First-principles data

| formula | symmetry | measured | functional | result |
|---|---|---|---|---|
| wurtzite InSb | P6_3mc | InSb (zincblende, F-43m): formation enthalpy -30.5 kJ/mol (300 K) | HSEsol | enthalpy of formation -0.2 eV/atom |
| La2CdO4 | C2/m | - | DFT (r2SCAN) | enthalpy of formation -2.9 eV/atom |
| (NH4)2WCl6 | Fm-3m | - | r2SCAN+rVV10 | calculated Eg (direct) 0.45 eV |
| YPtGe | I41md | - | DFT (r2SCAN) | mass per unit volume 9.46 g/cc; decomposition energy ΔEd (compound minus competing phases) 75 meV/atom; energy of cohesion 5.72 eV/atom; DOS(EF) 0.49 per eV per atom |